Simulation summary

crystal & space group & method & computed band gap [eV] \\
\hline
Cu8Sn3RuSe4S8 & Cm, #8 & HSE06 & 0.7 \\